First-principles data

DD-PBE0 on HSE06 geometries run on 4H-SiC (P63mc), Ti on Si's site next to interstitial N, 4H polytype, charge 0, spin 1/2, on the quasi-cubic site of Si, about Cs symmetry, nucleus: Si with 1 N at 1.67 Å and 3 C at 1.85 to 1.86 Å, 1.67 Å from the atom with the most spin finished: Voronoi spin population of the atom = 0.004 electrons
r2SCAN on HSE06 geometries run on zinc-blende InP, v_{P}–S_{P} center, charge +1, spin 1/2, about C1 symmetry, nucleus: In with 2 P at 2.63 to 2.71 Å and 2 In at 3.22 to 3.23 Å, 3.22 Å from the atom with the most spin (remark: this charge is never the stable one) finished: Voronoi spin population of the atom = 0.141 electrons
HSE06 hybrid DFT run on monoclinic HfO₂ (P2₁/c, #14), Si_{Hf}–Sc_{Hf} center, charge 0, spin 1/2, about C1 symmetry, nucleus: Si with 5 O at 1.67 to 1.84 Å, part of the defect, 1.73 Å from the atom with the most spin (remark: a lower, rearranged state exists) finished: Voronoi spin population of the atom = -0.004 electrons, spin-up minus spin-down s occupation in the atom's PAW sphere = -0.002 electrons, p-projected spin magnetization within the atom's PAW sphere = -0.004 electrons, d-projected spin magnetization within the atom's PAW sphere = 0.001 electrons
r2SCAN on HSE06 geometries run on zircon-type HfSiO₄, P_{Si}–F_{O} center, charge +1, spin 1/2, about Cs symmetry, nucleus: Si with 4 O at 1.62 to 1.65 Å, 2.71 Å from the atom with the most spin (remark: this charge is never the stable one) finished: Voronoi spin population of the atom = 0.020 electrons
DD-PBE0 on HSE06 geometries run on ordered Hf₀.₅Zr₀.₅O₂ (Pc, #7), W_{Hf}, polar orthorhombic phase, Hf and Zr in alternate (001) planes, charge 0, spin 1, about C1 symmetry, nucleus: Hf with 7 O at 2.05 to 2.25 Å, 3.53 Å from the atom with the most spin finished: Voronoi spin population of the atom = 0.003 electrons
r2SCAN on HSE06 geometries run on zinc-blende Si₀.₅Ge₀.₅ (F4̄3m, #216), P_{Si}–P_{Ge} center, an ordered alloy, charge +1, spin 1/2, about C3v symmetry, nucleus: Ge with 4 Si at 2.40 Å, 5.98 Å from the atom with the most spin, mean of 3 alike finished: Voronoi spin population of the atom = 0.012 electrons
PBEsol on HSE06 geometries run on alpha-Al₂O₃, La_{Al}–Hf_{Al} center, charge +2, spin 1/2, about C1 symmetry, nucleus: Hf with 6 O at 1.99 to 2.08 Å, part of the defect, 5.39 Å from the atom with the most spin finished: Voronoi spin population of the atom = 0.000 electrons
DD-PBE0 on HSE06 geometries run on baddeleyite (ZrO₂), Ti_{Zr}–Hf_{Zr} center, charge -2, spin 1, about C1 symmetry, nucleus: Hf with 7 O at 2.08 to 2.27 Å, part of the defect, 3.4 Å from the atom with the most spin finished: Voronoi spin population of the atom = 0.009 electrons
HSE06 hybrid DFT run on rutile GeO₂ (P4₂/mnm, #136), N_{O}–F_{O} center, charge +1, spin 1/2, about C2v symmetry, nucleus: F with 3 Ge at 2.01 to 2.07 Å, part of the defect, 2.46 Å from the atom with the most spin finished: Voronoi spin population of the atom = -0.002 electrons, p-projected spin magnetization within the atom's PAW sphere = -0.002 electrons
r2SCAN on HSE06 geometries run on Si-I, Sn_{Si}–Pt_{Si} center, charge +1, spin 1/2, about Cs symmetry, nucleus: Sn with 3 Si at 2.55 to 2.56 Å and 1 Pt at 2.59 Å, part of the defect, 3.92 Å from the atom with the most spin finished: Voronoi spin population of the atom = 0.008 electrons
PBEsol on HSE06 geometries run on Si₂N₂O (Cmc2₁, #36), O_{N}–N_{O} center, charge +1, spin 1/2, about C1 symmetry, nucleus: Si with 4 N at 1.70 to 1.72 Å, 1.7 Å from the atom with the most spin finished: Voronoi spin population of the atom = -0.001 electrons
r2SCAN on HSE06 geometries run on C (Fd3̄m, #227), Si_{C}–Be_{C} center, charge -1, spin 1/2, about C3v symmetry, nucleus: C with 4 C at 1.53 to 1.55 Å, 4.95 Å from the atom with the most spin, mean of 3 alike finished: Voronoi spin population of the atom = 0.017 electrons
DD-PBE0 on HSE06 geometries run on diamond-cubic Ge, Cu_{Ge}, at the measured lattice, charge 0, spin 1/2, about Cs symmetry, nucleus: Ge with 1 Cu at 2.36 Å and 3 Ge at 2.43 to 2.48 Å, 2.36 Å from the atom with the most spin, mean of 2 alike (remark: probably depends on the cell's size; sensitive to the k-mesh) finished: Voronoi spin population of the atom = 0.097 electrons
PBEsol on HSE06 geometries run on hexagonal La2O3 (P-3m1), N on O's site next to interstitial H, charge +1, spin 1/2, on the O site with 6 La at a mean 2.73 Å, about C1 symmetry, nucleus: La with 6 O at 2.28 to 2.69 Å, 1 H at 2.52 Å and 1 N at 2.91 Å, 2.91 Å from the atom with the most spin (remark: this charge is never the stable one; another electronic state than HSE06's) finished: Voronoi spin population of the atom = 0.003 electrons
PBEsol on HSE06 geometries run on zinc-blende GaP (F-43m), Pd on Ga's site, charge 0, spin 3/2, about Td symmetry, nucleus: Ga with 4 P at 2.36 Å, 7.7 Å from the atom with the most spin, mean of 12 alike (remark: the ground state is unsure) finished: Voronoi spin population of the atom = 0.006 electrons
DD-PBE0 on HSE06 geometries run on zinc-blende GaAs (F-43m), Ga on As's site next to a vacancy of As, charge 0, spin 1/2, about C1 symmetry, nucleus: Ga with 3 As at 2.43 to 2.51 Å and 1 Ga at 2.48 Å, 2.48 Å from the atom with the most spin finished: Voronoi spin population of the atom = 0.122 electrons
HSE06 hybrid DFT run on BN (F-43m), Zn on B's site, charge 0, spin 1/2, about C3v symmetry, nucleus: B with 4 N at 1.50 to 1.58 Å, 3.19 Å from the atom with the most spin, mean of 6 alike finished: Voronoi spin population of the atom = -0.001 electrons, p-projected spin magnetization within the atom's PAW sphere = -0.001 electrons
r2SCAN on HSE06 geometries run on cubic Y2O3 (Ia-3), Sn on Y's site, charge 0, spin 1/2, on the Y site with 6 O at a mean 2.28 Å, about S6 symmetry, nucleus: Y with 6 O at 2.25 to 2.33 Å, 3.51 Å from the atom with the most spin, mean of 6 alike (remark: this charge is never the stable one) finished: Voronoi spin population of the atom = 0.008 electrons
HSE06 hybrid DFT run on beta-Si₃N₄ (P6₃/m, #176), Hf_{Si}–Hf_{Si} center, charge -1, spin 1/2, about C1 symmetry, nucleus: Si with 4 N at 1.67 to 1.77 Å, 3.07 Å from the atom with the most spin finished: Voronoi spin population of the atom = 0.009 electrons, spin-up minus spin-down s occupation in the atom's PAW sphere = 0.002 electrons, p-projected spin magnetization within the atom's PAW sphere = 0.004 electrons, d-projected spin magnetization within the atom's PAW sphere = 0.002 electrons
HSE06 hybrid DFT run on rutile SnO₂ (P4₂/mnm, #136), Ta_{Sn}–Ga_{Sn} center, charge +1, spin 1/2, about Cs symmetry, nucleus: Sn with 6 O at 2.00 to 2.19 Å, 2.19 Å from the atom with the most spin finished: Voronoi spin population of the atom = -0.006 electrons, spin-up minus spin-down s occupation in the atom's PAW sphere = -0.003 electrons, p-projected spin magnetization within the atom's PAW sphere = -0.006 electrons, d-projected spin magnetization within the atom's PAW sphere = -0.003 electrons, f-orbital spin population in the atom's PAW sphere = 0.001 electrons
HSE06 hybrid DFT run on wurtzite AlN, Y_{Al}–Hf_{Al} center, charge -1, spin 1, about Cs symmetry, nucleus: Y with 5 N at 2.18 to 2.97 Å, part of the defect, 2.92 Å from the atom with the most spin finished: Voronoi spin population of the atom = 0.361 electrons, spin-up minus spin-down s occupation in the atom's PAW sphere = 0.011 electrons, p-projected spin magnetization within the atom's PAW sphere = 0.060 electrons, d-projected spin magnetization within the atom's PAW sphere = 0.287 electrons, f-orbital spin population in the atom's PAW sphere = 0.016 electrons